Formula, Space group, Method, Remark, Seebeck coefficient α at room temperature without doping [μV/K], Seebeck coefficient α at 600 K without doping [μV/K], Seebeck coefficient α at 900 K without doping [μV/K]
Cd₂TeSe, R3m, r2SCAN + spin-orbit coupling, "The undoped crystal's own electrons and holes change the coefficient by 10 μV/K or more up to 10¹⁸ per cm³ at 600 K and up to 10¹⁹ at 900 K, and the second set's often at heavier doping and lower temperature too. Those values, of which some even have their sign reversed, hang on the gap, and on giving electrons and holes the same relaxation time. r2SCAN usually makes a gap too narrow. HSE06 gives these bands a gap of 0.77 eV", -381, -228, -171